Task: estimate the HSE06 result for the (0001) surface of CrSiTe3 (space group R-3) (ending in 3 Te over Si, from the bulk band edges).
Answer: electron affinity (EA) 4.5 eV

Task: estimate the r2SCAN with HSE06 band edges result for interstitial S (S<sub>i</sub>) in Lu<sub>5</sub>GaS<sub>9</sub> (space group P-1) (remark: further charges may be stable).
Answer: zero-phonon line energy E<sub>ZPL</sub> for capture of a hole by the defect with charge -2 2.10 eV, reorganization energy for hole capture by the q = -2 defect 0.81 eV, average phonon energy ⟨ħω⟩ for hole trapping at a defect of charge -2 31 meV, lower bound on the Huang–Rhys factor S for hole capture in charge state -2 26.4, classical nonradiative hole-trapping barrier (defect charge -2 before capture) 0.51 eV and luminescence band maximum for radiative capture of a hole by the defect with charge -2 1.29 eV

Q: What does r2SCAN give for a neutral Rh vacancy in WRh3 (space group P63/mmc) (Rh-rich)?
A: The unrelaxed formation energy E<sub>f</sub> is 2.69 eV and the net moment change is 0.0 μB.

Q: What does r2SCAN with HSE06 band edges give for Si on Al's site in InAlN2 (space group Pna21) (in equilibrium with the phases into which the crystal would decompose)?
A: The formation energy with the Fermi level at midgap is -0.96 eV.

Task: estimate the r2SCAN+rVV10 result for the (0001) YbMg<sub>2</sub>Sb<sub>2</sub> surface (space group P-3m1) (Mg-terminated, with Sb beneath).
Answer: work function 2.8 eV

Task: estimate the r2SCAN+rVV10 result for the (011) TeS surface (space group P1) (terminated by a half-occupied layer of Te, with S beneath).
Answer: surface energy averaged over both terminations 0.27 J m-2 and tensile surface stress averaged over both faces and all in-plane directions 0.3 N/m

Task: estimate the r2SCAN result for F on O's site next to Zr on Y's site in cubic Y2O3 (space group Ia-3).
Answer: lowest obtained energy ΔE<sub>min</sub> at 4.0 Å defect spacing and charge +2, measured from the closest-pair configuration -0.14 eV, lowest obtained energy ΔE<sub>min</sub> at 4.22 Å defect spacing and charge +2, measured from the closest-pair configuration -0.16 eV, lowest obtained energy ΔE<sub>min</sub> at 4.47 Å defect spacing and charge +2, measured from the closest-pair configuration -0.18 eV, lowest obtained energy ΔE<sub>min</sub> at 4.49 Å defect spacing and charge +2, measured from the closest-pair configuration -0.18 eV, lowest obtained energy ΔE<sub>min</sub> at 4.5 Å defect spacing and charge +2, measured from the closest-pair configuration -0.15 eV and lowest obtained energy ΔE<sub>min</sub> at 4.51 Å defect spacing and charge +2, measured from the closest-pair configuration -0.15 eV

Task: estimate the r2SCAN+U result for the (011) SrCrP<sub>2</sub>O<sub>7</sub> surface (space group P2<sub>1</sub>/c) (Sr-terminated, with a half-occupied layer of O, Cr and O beneath, from the bulk band edges).
Answer: VBM depth below vacuum 3.8 eV

Q: What does r2SCAN with HSE06 band edges give for O-site N (NO) in BaMgO<sub>2</sub> (space group Cmcm) (site 4c at 0 0.69 0.25)?
A: The unpaired-electron count n<sub>unp</sub> at a net charge of +1 is 2, the unpaired-electron count n<sub>unp</sub> at a net charge of 0 is 1 and the unpaired-electron count n<sub>unp</sub> at a net charge of -1 is 0.00.

Q: What does r2SCAN+rVV10 with HSE06 band edges give for Cd on the Sn site (CdSn) in Cs<sub>2</sub>CdSn<sub>3</sub>Se<sub>8</sub> (space group P2<sub>1</sub>2<sub>1</sub>2<sub>1</sub>) (site 4a at 0.23 0.43 0.98, in the growth that favours it most) (remark: further charges may be stable)?
A: The formation energy at the VBM for charge state +2 is 0.21 eV, the formation energy at the VBM for charge state 0 is 1.23 eV, the formation energy at the VBM for charge state -1 is 2.39 eV and the formation energy at the VBM for charge state -2 is 3.69 eV.

Q: What does r2SCAN with HSE06 band edges give for F on O's site in MgZnO2 (space group Pmc21) (site 2a at 0 0.16 0.62, in the growth that favours it most)?
A: The formation energy with the Fermi level at midgap is -0.28 eV.

Task: estimate the r2SCAN+rVV10 with HSE06 band edges result for interstitial Se (Se<sub>i</sub>) in β-germanium diselenide (space group P2<sub>1</sub>/c) (in the growth that favours it most) (remark: further charges may be stable).
Answer: formation energy with the Fermi level at midgap 0.65 eV

Task: estimate the r2SCAN result for the (10-10) La<sub>3</sub>CoInS<sub>7</sub> surface (space group P6<sub>3</sub>) (terminated by a half-occupied layer of Co, with S beneath, from the bulk band edges).
Answer: VBM depth below vacuum 5.7 eV

Task: estimate the r2SCAN with HSE06 band edges result for La-site Ho (HoLa) in Ba<sub>2</sub>LaTaO<sub>6</sub> (space group P2<sub>1</sub>/c) (in the growth that favours it most) (remark: further charges may be stable).
Answer: formation energy with the Fermi level at midgap 0.36 eV

Q: What does DD-RSH-CAM give for Al on Be's site in ZnBe3Se4 (space group P-43m)?
A: The (0/1+) defect level above the top of the valence band is 3.64 eV, the (0/1+) defect level below the bottom of the conduction band is 0.36 eV, the (1−/0) defect level above the top of the valence band is 3.67 eV and the (1−/0) defect level below the bottom of the conduction band is 0.33 eV.

Q: What does r2SCAN+rVV10 give for V(SH)S (space group P2<sub>1</sub>/m)?
A: The depth of the monolayer conduction band minimum below the vacuum level is 3.81 eV, the net magnetisation M of the isolated layer is 2 μB per formula unit, the monolayer thickness between outermost atomic centers is 4.94 Å, the stacking period per layer in the parent crystal is 6.29 Å and the min. interlayer contact length is 2.31 Å.